Computed values

Within r²SCAN, interstitial hydrogen near the interface between Si4O5N2 and Si(001) (8.2 Å into the Si from interface 2, bonded to 2 Si at charge +1, bonded to 1 Si at charge -1, Fermi level at the VBM of Si, against H2 molecules) (remark: one site in one model; not checked against measurements) is found to have a formation energy (charge +1) of 1.00 eV, a formation energy (charge 0) of 1.59 eV and a formation energy (charge -1) of 2.19 eV.
C2H5(ads) on Ru(10-15) was studied in RPBE//rev-vdW-DF2 (remark: the same calculation in rev-vdW-DF2 missed its lab check), where its formation energy (against CH4(g) and H2(g)) equals 1.29 eV.
SiH2OCH3 adsorbed on Si-terminated ZrSi2(021) (axes c < a < b) was studied in optB88-vdW//rev-vdW-DF2 (remark: the same calculation in rev-vdW-DF2 missed its lab check), where its formation energy (against CH4(g), H2O(g), SiH4(g) and H2(g)) equals -1.00 eV.
V_Si near the SiO2/Si0.75Ge0.25(001) interface (Si0.75Ge0.25 pseudomorphic to Si) (4.8 Å into the Si0.75Ge0.25 from interface 2, at a site bonded to 1 Ge + 3 Si, Fermi level at the VBM of Si0.75Ge0.25, against Si) was studied in HSE (remark: one site in one model; a nearby site is lower; a lower state of another sort isn't counted; includes a wider rearrangement of the stack; not checked against measurements), where its formation energy (charge -2) equals 4.82 eV.
Ta(CH3)Cl surface species on a TaSi2(10-12) slab with silicon termination was studied in RPBE//rev-vdW-DF2 (remark: the same calculation in rev-vdW-DF2 missed its lab check), where its formation energy (against Ta(s), CH4(g), HCl(g) and H2(g)) equals -0.65 eV.
Cl_i defect in amorphous Ga-Zn oxide, cation ratio Ga:Zn = 1:5 (site where it relaxes to chloride at q = -1, with Cl–Zn bonds of 2.29 and 2.41 Å, Fermi level at the CBM, referenced to ½Cl2) was studied in DD-PBE0 (remark: a learned potential made the glass; not checked against measurements; one site in one model), where its formation energy (charge -1) equals -2.35 eV.
Within rev-vdW-DF2, Ir(PF3)4(ads) on Ir(111) (remark: this method missed its lab check; some starts fell apart, so it may be short-lived) is found to have a formation energy (against Ir(s), HF(g), PH3(g) and H2(g)) of -8.85 eV.
Within optB88-vdW//rev-vdW-DF2, Mo adatom on Si-terminated Mo3Si(110) (remark: the same calculation in rev-vdW-DF2 missed its lab check) is found to have a formation energy (against Mo(s)) of 1.19 eV.
Within rev-vdW-DF2, AlH3Cl/Al3Sc(111) with mixed Al/Sc termination (remark: this method missed its lab check; some starts fell apart, so it may be short-lived) is found to have a formation energy (against Al(s), HCl(g) and H2(g)) of -1.88 eV.
AlH2/CoAl(110) with mixed Al/Co termination was studied in RPBE//rev-vdW-DF2 (remark: the same calculation in rev-vdW-DF2 missed its lab check), where its formation energy (against Al(s) and H2(g)) equals -1.37 eV.
CH2NC adsorbed on the NiSi (010) facet terminated by nickel and silicon (b axis shortest, c axis longest) was studied in optB88-vdW//rev-vdW-DF2 (remark: the same calculation in rev-vdW-DF2 missed its lab check), where its formation energy (against CH4(g), NH3(g) and H2(g)) equals 2.66 eV.
Within RPBE//rev-vdW-DF2, PF2 adsorbed on Si-terminated PtSi(011) (axes b < a < c) (remark: the same calculation in rev-vdW-DF2 missed its lab check) is found to have a formation energy (against HF(g), PH3(g) and H2(g)) of -0.75 eV.
atomic Ti adsorbed on N/Ti-terminated TiN(100) was studied in r2SCAN+rVV10//rev-vdW-DF2 (remark: the same calculation in rev-vdW-DF2 missed its lab check), where its formation energy (against Ti(s)) equals 2.35 eV.
N_O in amorphous In-Ga oxide (In:Ga = 1:2) (O site originally coordinated by Ga (1.83 Å) and two In (2.06, 2.15 Å), E_F at the CBM, referenced to ½N2 and ½O2) was studied in r²SCAN (remark: a learned potential made the glass; not checked against measurements, and a related check on crystals missed; a single hole may be bound too weakly; one site in one model), where its formation energy (charge 0) equals 4.43 eV.
CF3 adsorbed on Co(0001) was studied in rev-vdW-DF2 (remark: this method missed its lab check), where its formation energy (against HF(g), CH4(g) and H2(g)) equals 2.41 eV.
Within HSE, a C vacancy near the SiO2/4H-SiC interface, with SiO2 on both polar faces (1.3 Å into the 4H-SiC from interface 1, the Si face, (0001), of 4H-SiC against SiO2, at a site bonded to 4 Si, Fermi level at the VBM of 4H-SiC, against graphite) (remark: one site in one model; not checked against measurements) is found to have a formation energy (charge -1) of 7.45 eV and a formation energy (charge -2) of 10.16 eV.
CH2C(C)CH2(ads) on Mo(111) was studied in rev-vdW-DF2 (remark: this method missed its lab check), where its formation energy (against CH4(g) and H2(g)) equals 2.86 eV.
oxygen vacancy near the a-HfO2/a-InGa3Zn2O8 interface (z = 3.4 Å into a-HfO2 (z = 0 at interface 1), bonding neighbors: 4 Hf, E_F = 0 at the a-InGa3Zn2O8 VBM, O2 molecules as chemical potential reference) was studied in HISS (remark: one site in one model; not converged with the cell's size; a lower structure may be missing; not checked against measurements), where its formation energy (charge +2) equals -4.81 eV.
Within DD-PBE0, one added water molecule (whole or as two hydroxyls) in amorphous Ga-Zn oxide (Ga:Zn = 1:1) (at a site beside a void where it rests at charge 0 as two hydroxyls, with O bonded to Ga at 1.88 Å, Ga at 1.98 Å, and O bonded to Ga at 2.00 Å, Ga at 2.14 Å, Ga at 2.20 Å, Fermi level at the conduction band minimum, against water vapour) (remark: a learned potential made the glass; not checked against measurements, and a related check on crystals missed; without dispersion; one site in one model) is found to have a formation energy (charge 0) of -0.31 eV.
Within r²SCAN, interstitial Cl in amorphous Ga-Zn oxide (Ga:Zn = 5:1) (at a site where it rests at charge -1 as a chloride ion, with Cl bonded to Ga at 2.26 Å, Fermi level at the conduction band minimum, against ½Cl2) (remark: a learned potential made the glass; not checked against measurements; one site in one model; includes a lasting rearrangement of the glass) is found to have a formation energy (charge -1) of -1.68 eV.
WHCp adsorbed on W(110) was studied in optB88-vdW//rev-vdW-DF2 (remark: the same calculation in rev-vdW-DF2 missed its lab check), where its formation energy (against W(s), CH4(g) and H2(g)) equals 3.91 eV.
Within r²SCAN, an interstitial O2 molecule in amorphous In-Ga-Zn oxide (In:Ga:Zn = 10:1:1) (at a site beside a void where it rests at charge 0 as a triplet O2 molecule, with O bonded to In at 2.61 Å, and O bonded to Zn at 2.40 Å, Fermi level at the conduction band minimum, against O2 gas) (remark: a learned potential made the glass; not checked against measurements, and a related check on crystals missed; without dispersion; one site in one model) is found to have a formation energy (charge 0) of 1.15 eV and a formation energy (charge -1) of 0.78 eV.
CH3O surface species on a NbSi2(10-12) slab with silicon termination was studied in rev-vdW-DF2 (remark: this method missed its lab check), where its formation energy (against CH4(g), H2O(g) and H2(g)) equals -0.29 eV.
interstitial H near the Al2O3/Al0.25Ga0.75N(0001) interface (1.2 Å into the amorphous Al2O3 from interface 1, the Ga face, (0001), of Al0.25Ga0.75N against Al2O3, bonded to 1 O at charge +1, bonded to 1 Al at charge -1, Fermi level at the VBM of Al0.25Ga0.75N, against H2 molecules) was studied in HISS (remark: one site in one model; the H stays a proton, with its electrons on the stack's own atoms; not checked against measurements), where its formation energy (charge 0) equals 1.57 eV.